Simulation summary

We ran r2SCAN + T-matrix on As_Ga in rhombohedral ZnInGaO4 (IGZO) (R3m, no. 160) (ordered approximant, net defect charge +2 e) (remark: not checked against measurements; the defect's scattering is probably a little low; a charged defect's resonance can depend on the cell's size; the real, disordered material conducts heat much less well) and found that its lowest-lying phonon scattering resonance frequency, phase-shift derived, sharp or broad is 5.0 THz.